{"compound": "Rb4In2S5", "space_group": "P-1", "system": "Tl substituting for In (site 2 of 2), 1 in 8", "method": "r2SCAN meta-GGA", "lattice constant a [Å]": 7.657, "unit-cell parameter b [Å]": 9.405, "length of lattice vector c [Å]": 10.95, "average of the 4 shortest interatomic distances from the doping site [Å]": 2.548, "volume change per atom [%]": 0.404}
{"compound": "Ba₂La₂Zr₃TiN₁₀", "space_group": "I4mm, no. 107", "method": "r2SCAN meta-GGA", "volume per atom [Å3/atom]": 15.8}
{"compound": "Nb2NiAl3", "space_group": "P63/mmc", "system": "(10-10) surface, 13.3 Å film", "method": "r2SCAN meta-GGA", "WF [eV]": 4.09}
{"compound": "scandium vanadate (ScVO₄)", "space_group": "Cmcm, no. 63", "system": "Hf on the vanadium site, 1 out of 6", "method": "vdW-DF-C09", "remark": "doubtful: it includes the strain energy of another functional's geometry", "ΔE_sub [eV]": 0.89}
{"compound": "Hf₂SnS₆", "space_group": "P3̄1m, no. 162", "system": "sheet, N = 2 layers", "method": "HSE06+D3", "electron affinity [eV]": 5.61}
{"compound": "Hf2Pt9Zn", "space_group": "P4/mmm", "system": "Au substituting for Pt (site 2 of 4), 1 in 18", "method": "r2SCAN meta-GGA", "ΔE_sub [eV]": 0.76}
{"compound": "Nb₄Mo₃Cr", "space_group": "P4/mmm, no. 123", "method": "DFT (PBEsol)", "frequency of the lowest Γ-point optical mode (negative values denote imaginary frequencies) [cm-1]": 59.79}
{"compound": "(112̄0) TaCu₂ surface", "space_group": "P6/mmm, no. 191", "system": "d_slab = 10.5 Å", "method": "rev-vdW-DF2", "DOS near E_F (about ±0.2 eV) [states/eV per atom]": 0.767}